Simulation summary

[HSE06] HfO₂ in No. 29, pair made of Hf-site Al and O-site N (Al_Hf–N_O), charge +3, spin 1/2, on the O site with 3 Hf at a mean 2.10 Å, about C1 symmetry, nucleus: Hf with 7 O at 2.08 to 2.28 Å, 3.01 Å from the atom with the most spin (remark: the electron may be partly the host's own): net spin within the atom's Voronoi cell = 0.002 electrons, Nd↑ − Nd↓ in the atom's PAW sphere = 0.001 electrons
[DD-PBE0 on HSE06 geometries] diamond cubic Si, Ti interstitial (Tiᵢ), charge 0, spin 1, about C3v symmetry, nucleus: Si with 4 Si at 2.33 to 2.44 Å and 1 Ti at 2.43 Å, 2.43 Å from the atom with the most spin (remark: the ground state is unsure): net spin within the atom's Voronoi cell = 0.032 electrons
[r2SCAN on HSE06 geometries] 4H-SiC, pair made of C on the Si site and a native C interstitial (C_Si–Cᵢ), 4H polytype, charge -1, spin 1/2, on the quasi-cubic site of Si, about Cs symmetry, nucleus: C with 1 C at 1.58 Å and 3 Si at 1.84 to 1.94 Å, 2.4 Å from the atom with the most spin, mean of 2 alike: net spin within the atom's Voronoi cell = 0.042 electrons